DFT results

MACE-MPA-0 (machine-learned potential) run on La3GaO (space group P4/mmm, no. 123) (remark: doubtful: it relaxed to a cell whose proportions differ from the given one's by over 8%) finished: C44 = 28.67 GPa, ν_H = 0.336, polycrystalline longitudinal elastic wave velocity v_l = 3.587 km/s, isotropic aggregate V_S = 1.782 km/s, θ_D from elastic constants = 205.5 K
DFT (LDA) run on MnS5F (space group P1, no. 1) finished: magnetic moment = 0.52 μB/atom
EV93 run on MnPt4Ni5 (space group P4/m), (110) surface, 8.4 Å film finished: work function φ = 4.21 eV
DFT-PBEsol run on SrBiO3 (space group C2/c, no. 15), arsenic substitutional on bismuth (AsBi) (site 2 of 2), 1 in 8 finished: calculated largest gap near E_F = 0.556 eV, calculated E_LUMO − E_HOMO = 0.556 eV
DFT-HSE06 run on Ru2AlGa3 (space group C2) finished: calculated E_gap = 0.60 eV
DFT-r2SCAN run on Cs2PdSb2 (space group Cmcm), (010) surface, 7.5 Å film finished: electron affinity χ = 1.29 eV
DFT-r2SCAN run on Si6Ge5Sn (space group P-4m2, no. 115), neutral hydrogen in an interstitial position (H_i), 24-atom cell finished: largest atomic shift in the host crystal = 0.438 angstrom
DFT-PBEsol run on RhCo2Ni3Al6 (space group P4mm, no. 99), iridium substitutional on rhodium (IrRh), 1 in 4 finished: electronic density of states near the Fermi level (within about 0.4 eV) = 0.459 states/eV per atom, spin polarisation near the Fermi level = 2.84 %, maximum atom-resolved spin moment = 0.170 μB
DFT-HSE06 run on LaYCu2Si2 (11-20) surface (space group P-3m1, no. 164), 6.2 Å film (remark: doubtful: the cells may differ in a second way, such as a distortion that only some of them made, so their differences needn't come from the stated change) finished: work function φ = 3.85 eV
MACE-MPA-0 (machine-learned potential) run on α-diniobium carbide (space group Pnma, no. 62), tungsten substitutional on niobium (WNb) (site 2 of 2), 1 in 16 finished: substitution energy = 0.60 eV
DFT-r2SCAN run on SrCaCu2O4 (space group I4/mmm, no. 139) finished: electronic density of states near the Fermi level (within about 0.4 eV) = 0.183 states/eV per atom, Hill shear modulus = 73.40 GPa, polycrystalline Young's modulus (Hill) = 185.0 GPa, formation energy referenced to the P4/mmm phases of SrCuO2 and CaCuO2 = 17.57 meV atom⁻¹, ν_H = 0.260, polycrystalline longitudinal elastic wave velocity v_l = 6.543 km/s
DFT-HSE06 run on BaSi2 (space group P4332), Ce substituting for Ba, 1 in 8 finished: calculated largest gap near E_F = 0.269 eV, calculated E_LUMO − E_HOMO = 0.000 eV, maximum atom-resolved spin moment = 1.063 μB [measured: undoped BaSi2 (phase not stated): band gap = 1.3 eV (approximate value)]